DFT results

Crystal	Symmetry	Functional	Result
MnNi4Pd	No. 216	r²SCAN	states at the Fermi level per eV per atom of its element (Mn 3d) 0.24; states at the Fermi level per eV per atom of its element (Ni 3d) 0.99; states at the Fermi level per eV per atom of its element (Pd 4d) 0.58
CaLa3Mg4	Pmmm	r²SCAN	shear modulus 19.8 GPa; Young's modulus 49.1 GPa; Poisson ratio 0.24; density 3.64 g/cm³; hydrostatic bulk modulus 31.7 GPa; universal anisotropy index 2.6
Sr4GdBiO8	No. 10	r²SCAN	mean electron effective mass 0.65 m_e
Ba11Nb6S28	P1	r2SCAN+rVV10	bulk modulus 44 GPa
Na3Al(HPO4)(PO4)(OH)	C2/m	r²SCAN	gap slope with pressure 80.0 meV/GPa; theoretical gap slope with log volume -5.24 eV; theoretical least direct gap slope with log volume -5.26 eV; hydrostatic bulk modulus 65.4 GPa
Y3Zn2In2	C2/m	r²SCAN	theoretical band gap 0.00 eV
BaSrPd2P2	P-3m1	r²SCAN	mean Bader charge (Ba) 1.31 e; mean Bader charge (Sr) 1.44 e; mean Bader charge (Pd) -0.49 e; mean Bader charge (P) -0.89 e
GaAlSn	No. 216	r²SCAN	electrons per atom (filled shells, Ga 4s) 1.4; band centre from the Fermi level (filled shells, Ga 4s) -5.17 eV; electrons per atom (filled shells, Ga 4p) 1.7; band centre from the Fermi level (filled shells, Ga 4p) -3.96 eV; electrons per atom (filled shells, Al 3p) 2.1; band centre from the Fermi level (filled shells, Al 3p) -4.52 eV
YSc2InC	No. 123	r²SCAN	field gradient Vzz (Y) -18.4 ×10²¹ V/m²; field gradient's asymmetry (Y) 0.00; field gradient Vzz (Sc) -10.7 ×10²¹ V/m²; field gradient's asymmetry (Sc) 0.02; quadrupole coupling size (Sc) 56.9 MHz; highest NQR line (Sc) 12.2 MHz
BaMn(AsO4)2	C2/m	r2SCAN+U	elastic constant (C46) -11.0 GPa
BiRhO3	No. 161	r²SCAN	volume 12.4 Å³/atom
CaCu3V4O12	No. 148	r2SCAN+U	site moments (Cu) -0.58 μB